First-principles data

crystal  system  method  remark  result
gas-phase conversion of GaF2I to GaFI2 via protonolysis by HI with release of HF  -  ωB97M-V//ωB97X-D3(BJ)  this method missed its lab check on activation energies  enthalpy of the singlet transition state relative to the separated reactants at 298 K -15.1 kJ mol⁻¹
gas-phase abstraction reaction of WO2Cl2 with SiCl3 to give WO2Cl and SiCl4  -  PBE0-D3(BJ)//ωB97X-D3(BJ)  the same calculation in ωB97M-V missed its lab check on activation energies; strong spin-orbit coupling is left out  doublet TS enthalpy relative to isolated reactants (T = 298 K) 9.4 kJ mol⁻¹
gas-phase silylation Ni(dmap)2 + Si2H6 → Ni(SiH3)(dmap) + SiH3OCH(CH2N(CH3)2)(CH3)  dmap: 1-dimethylamino-2-propoxide  r2SCAN-D4//ωB97X-D3(BJ)  not checked against measurements; the saddle lies below the separated products; spin-contaminated  enthalpy of the singlet transition state relative to the separated reactants at 298 K 60.7 kJ mol⁻¹
gas-phase conversion of SiH3N(CH3)2 to SiH3OCH2CH3 via protonolysis by CH3CH2OH with release of HN(CH3)2  -  ωB97M-V//ωB97X-D3(BJ)  this method missed its lab check on activation energies  enthalpy of the singlet transition state relative to the separated reactants at 298 K 51.2 kJ mol⁻¹
the gas-phase protolysis Ta((CH3)3CN)(N(CH3)2)3 + N2H4 → Ta((CH3)3CN)(N(CH3)2)2(NH2NH) + HN(CH3)2  -  PBE0-D3(BJ)//ωB97X-D3(BJ)  the same calculation in ωB97M-V missed its lab check on activation energies  enthalpy of the singlet transition state relative to the separated reactants at 298 K 2.0 kJ mol⁻¹
gas-phase abstraction Ru(PhEt)(chd) + F → Ru(cyclo[C(CH2CH2)CHCHCHCHCH])(chd) + HF  PhEt: ethylbenzene, chd: 1,3-cyclohexadiene  r2SCAN-D4//ωB97X-D3(BJ)  the same calculation in ωB97M-V missed its lab check on activation energies  doublet TS enthalpy relative to isolated reactants (T = 298 K) -127.0 kJ mol⁻¹
gas-phase reaction between GeCl4 and GeH2 yielding the insertion product GeH2ClGeCl3  -  PW6B95-D3(BJ)//ωB97X-D3(BJ)  the same calculation in ωB97M-V missed its lab check on activation energies  enthalpy of the singlet transition state relative to the separated reactants at 298 K -14.7 kJ mol⁻¹
Co(tmeda)Cl2 + CH3 → Co(CH3N(CH2)CH2CH2N(CH3)CH3)Cl2 + CH4 in the gas phase  tmeda: tetramethylethylenediamine  r2SCAN-D4//ωB97X-D3(BJ)  the same calculation in ωB97M-V missed its lab check on activation energies; spin-contaminated  transition-state enthalpy relative to the separated reactants at 298 K for the triplet pathway 31.8 kJ mol⁻¹
gas-phase conversion of Mo(CH2CHCH2)4 to Mo(CH2CHCH2)3(HCOO) via protonolysis by HCOOH with release of CH3CHCH2  -  ωB97M-V//ωB97X-D3(BJ)  this method missed its lab check on activation energies; part of the path wasn't followed, so the barrier may be higher  enthalpy of the singlet transition state relative to the separated reactants at 298 K 93.7 kJ mol⁻¹
gas-phase abstraction pathway from RhH(CO)4 + Cl to Rh(CO)4 + HCl  -  PW6B95-D3(BJ)//ωB97X-D3(BJ)  the same calculation in ωB97M-V missed its lab check on activation energies  doublet TS enthalpy relative to isolated reactants (T = 298 K) -75.8 kJ mol⁻¹
the gas-phase ligand exchange TaH(CH3)3Cl + SiH4 → TaH2(CH3)3 + SiH3Cl  -  ωB97M-V//ωB97X-D3(BJ)  not checked against measurements; the saddle lies below the separated products  enthalpy of the singlet transition state relative to the separated reactants at 298 K 84.1 kJ mol⁻¹
the gas-phase abstraction Cu(P(CH3)3)(acac) + NH2 → Cu(P(CH2)(CH3)2)(acac) + NH3  acac: acetylacetonate  PBE0-D3(BJ)//ωB97X-D3(BJ)  the same calculation in ωB97M-V missed its lab check on activation energies; the saddle lies below the separated products  doublet TS enthalpy relative to isolated reactants (T = 298 K) -39.4 kJ mol⁻¹
the gas-phase protolysis TaH3Cp2 + HCl → TaH2Cp2Cl + H2  -  PBE0-D3(BJ)//ωB97X-D3(BJ)  the same calculation in ωB97M-V missed its lab check on activation energies  enthalpy of the singlet transition state relative to the separated reactants at 298 K 66.9 kJ mol⁻¹
the gas-phase addition W((CH3)3CN)2(N(CH3)2)2 + N2H4 → W((CH3)3CNH)((CH3)3CN)(N(CH3)2)2(NH2NH)  -  PW6B95-D3(BJ)//ωB97X-D3(BJ)  not checked against measurements  enthalpy of the singlet transition state relative to the separated reactants at 298 K 76.2 kJ mol⁻¹
the gas-phase protolysis SiCl(CH3)2(N(CH3)2) + HCl → SiCl2(CH3)(N(CH3)2) + CH4  -  ωB97M-V//ωB97X-D3(BJ)  this method missed its lab check on activation energies  enthalpy of the singlet transition state relative to the separated reactants at 298 K 150.9 kJ mol⁻¹
formation of [RhH(acac)F] from [Rh(acac)] and HF by gas-phase oxidative addition  acac: acetylacetonate  r2SCAN-D4//ωB97X-D3(BJ)  the same calculation in ωB97M-V missed its lab check on activation energies; a ground state's spin is unsure  enthalpy of the singlet transition state relative to the separated reactants at 298 K -59.2 kJ mol⁻¹
gas-phase conversion of SiHI2OH to SiI2(OH)2 via protonolysis by H2O with release of H2  -  CCSD(T)//ωB97X-D3(BJ)  the same calculation in ωB97M-V missed its lab check on activation energies; its basis overbinds saddles with such heavy atoms, so the barrier is probably too low  enthalpy of the singlet transition state relative to the separated reactants at 298 K 135.8 kJ mol⁻¹
the gas-phase protolysis SiH(CH3)(OCH3)2 + CH3OH → SiH(OCH3)3 + CH4  -  ωB97M-V//ωB97X-D3(BJ)  this method missed its lab check on activation energies  enthalpy of the singlet transition state relative to the separated reactants at 298 K 148.8 kJ mol⁻¹
gas-phase conversion of W(OH)2Cl4 to W(OH)3Cl3 via protonolysis by H2O with release of HCl  -  r2SCAN-D4//ωB97X-D3(BJ)  the same calculation in ωB97M-V missed its lab check on activation energies  enthalpy of the singlet transition state relative to the separated reactants at 298 K 54.1 kJ mol⁻¹
gas-phase protolysis Pt(acac)2 + CH3CH(CH3)OH → Pt(CH3CH(CH3)O)(acac) + Hacac  Hacac: acetylacetone (enol), acac: acetylacetonate  r2SCAN-D4//ωB97X-D3(BJ)  the same calculation in ωB97M-V missed its lab check on activation energies; the saddle lies below the separated products  enthalpy of the singlet transition state relative to the separated reactants at 298 K 99.4 kJ mol⁻¹
the gas-phase protolysis GaF3 + PH3 → Ga(PH2)F2 + HF  -  ωB97M-V//ωB97X-D3(BJ)  this method missed its lab check on activation energies  enthalpy of the singlet transition state relative to the separated reactants at 298 K 37.4 kJ mol⁻¹
gas-phase conversion of Zr(CH3O)2Cl2 to Zr(CH3O)3Cl via protonolysis by CH3OH with release of HCl  -  ωB97M-V//ωB97X-D3(BJ)  this method missed its lab check on activation energies; the saddle lies below the separated products  enthalpy of the singlet transition state relative to the separated reactants at 298 K 8.3 kJ mol⁻¹
oxidative addition [Rh(Me-amd)(CO)] + CH4 → [RhH(Me-amd)(CH3)(CO)] in the gas phase  Me-amd: N,N'-dimethylacetamidinate  r2SCAN-D4//ωB97X-D3(BJ)  the same calculation in ωB97M-V missed its lab check on activation energies  enthalpy of the singlet transition state relative to the separated reactants at 298 K -36.2 kJ mol⁻¹
WOF4(g) + CH3CH(CH3)OH(g) → WO(CH3CH(CH3)O)F3(g) + HF(g)  -  CCSD(T)//ωB97X-D3(BJ)  the same calculation in ωB97M-V missed its lab check on activation energies; the saddle lies below the separated products; its basis overbinds saddles with such heavy atoms, so the barrier is probably too low  enthalpy of the singlet transition state relative to the separated reactants at 298 K -15.6 kJ mol⁻¹